Crystal, Space group, Case, Functional, "Seebeck coefficient (1e+18 cm⁻³ doping, 300 K) [μV/K]", "Seebeck coefficient (1e+19 cm⁻³ doping, 300 K) [μV/K]", "Seebeck coefficient (1e+20 cm⁻³ doping, 300 K) [μV/K]"
MgSeO4, Pnma, electrons, HSE06 + SOC, -411, -220, -71